Computed values

1. Si7C (space group P-43m), (100) surface, ending in half a plane of Si over 2 Si and SiC: DFT (r2SCAN) specific surface energy 1.34 J m⁻²
2. Al2PtY (space group Cmcm), (001) surface, Al-terminated, with YPt beneath: DFT (r2SCAN) specific surface energy 1.72 J m⁻²
3. mackinawite (FeS) (space group P4/nmm), (001) surface, ending in S over 2 Fe: r2SCAN+rVV10 specific surface energy 0.18 J m⁻²
4. Ba2HfTe2S2 (space group I4/mmm), (210) surface, ending in Ba2HfTe2S2 over Ba2HfTe2S2: r2SCAN+rVV10 specific surface energy 0.72 J m⁻²
5. TaCuAg2Te4 (space group P-42m), (100) surface, terminated by half a layer of Ag, with 2 Te beneath: r2SCAN+rVV10 specific surface energy 0.44 J m⁻²
6. kullerudite (NiSe2), (010) surface, Se-terminated, with Ni beneath: DFT (r2SCAN) specific surface energy 0.49 J m⁻²
7. WGe2 (space group I4/mmm), (110) surface, WGe2-terminated, with WGe2 beneath: DFT (r2SCAN) specific surface energy 1.85 J m⁻²
8. TiCu2S3 (space group C2/m), (100) surface, Cu-terminated, with S beneath: DFT (r2SCAN) specific surface energy 0.44 J m⁻²
9. CaFe2O4-type Y2SrO4, (100) surface, terminated by half a layer of Sr, with O beneath: DFT (r2SCAN) specific surface energy 1.19 J m⁻²
10. YbSe2 (space group P4/nmm), (100) surface, ending in half a plane of YbSe2 over YbSe2: DFT (r2SCAN) specific surface energy 0.72 J m⁻²
11. FeMg2BaH8 (space group P-3m1), (10-11) surface, terminated by half a layer of Ba, with 2 H beneath: DFT (r2SCAN) specific surface energy 0.77 J m⁻²
12. Heusler SnVCo2, (111) surface, terminated by half a layer of V, with Co beneath: DFT (r2SCAN) specific surface energy 2.26 J m⁻²
13. Ti2BN (space group Cmcm), (110) surface, Ti-terminated, with N, Ti and B beneath: DFT (r2SCAN) specific surface energy 3.32 J m⁻²
14. BaAgTeF (space group P4/nmm), (102) surface, ending in AgF over Te: r2SCAN+rVV10 specific surface energy 0.51 J m⁻²
15. Sc6PS5 (space group C2/m), (131) surface, Sc6PS5-terminated, with Sc6PS5 beneath: DFT (r2SCAN) specific surface energy 0.70 J m⁻²
16. CoP (space group Pnma), (101) surface, ending in P over P and 2 Co: DFT (r2SCAN) specific surface energy 1.36 J m⁻²
17. Sn2TiO6 (space group P42/mnm), (110) surface, terminated by 3 O, with Ti2Sn4O6 beneath: DFT (r2SCAN) specific surface energy 1.12 J m⁻²
18. ZrSe3 (space group P21/m), (10-1) surface, Se-terminated, with 2 Se beneath: r2SCAN+rVV10 specific surface energy 0.36 J m⁻²
19. Ni8N (space group Fm-3m), (110) surface, terminated by half a layer of Ni, with Ni4N beneath: DFT (r2SCAN) specific surface energy 2.09 J m⁻²
20. In2Te3 (space group Imm2), (130) surface, In-terminated, with Te beneath: r2SCAN+rVV10 specific surface energy 0.37 J m⁻²
21. Sc2MoO6 (space group P42/mnm), (110) surface, ending in O over 2 O: DFT (r2SCAN) specific surface energy 0.82 J m⁻²
22. CsSO3F (space group P21/c), (100) surface, O-terminated, with O and CsS beneath: DFT (r2SCAN) specific surface energy 0.15 J m⁻²
23. PbBiO5As (space group C2/m), (11-1) surface, Pb-terminated, with O beneath: DFT (r2SCAN) specific surface energy 0.31 J m⁻²
24. YAu3 (space group Pmmn), (001) surface, ending in 2 Au over YAu: DFT (r2SCAN) specific surface energy 0.99 J m⁻²
25. Bi3AsS6 (space group Cmc21), (110) surface, S-terminated, with Bi beneath: r2SCAN+rVV10 specific surface energy 0.37 J m⁻²
26. ScYTe3 (space group P21/m), (10-2) surface, Te-terminated, with Te and Sc beneath: r2SCAN+rVV10 specific surface energy 0.52 J m⁻²
27. rhombohedral YOF (space group R-3m), (01-12) surface, ending in OF over Y: DFT (r2SCAN) specific surface energy 0.85 J m⁻²
28. Ir2Ni (space group Immm), (001) surface, terminated by half a layer of Ni, with Ir beneath: DFT (r2SCAN) specific surface energy 2.77 J m⁻²
29. PdEu2H4 (space group Pnma), (010) surface, H-terminated, with Eu2PdH2 beneath: DFT (r2SCAN) specific surface energy 0.61 J m⁻²
30. C8H12Li2N2O13 (space group P21/m), (010) surface, terminated by HO2 (out of C2HO2), with 2 H, 2 C (out of C2HO2), O, O, O, 2 C, 3 H, Li2O3N2, 3 H, 2 C, O, O, O and C2HO2 beneath: r2SCAN+rVV10 specific surface energy 0.40 J m⁻²
31. Pt3Ge (space group I4/mcm), (001) surface, terminated by half a layer of Pt, with PtGe beneath: DFT (r2SCAN) specific surface energy 1.72 J m⁻²
32. IrYSi (space group Pnma), (001) surface, Y-terminated, with Si beneath: DFT (r2SCAN) specific surface energy 1.80 J m⁻²